Within DFT (PBEsol), a (100)-oriented surface of Pd2Zn5 intermetallic (P4/mbm, No. 127) (film thickness 8.7 Å) is found to have a work function of 4.5 eV.